DFT results

| compound | symmetry | case | functional | remark | magnetic moment per atom [μB/atom] |
|---|---|---|---|---|---|
| HfCrP | Pnma | (001) surface, 3.7 Å film | vdW-DF-cx | doubtful | 0.04 |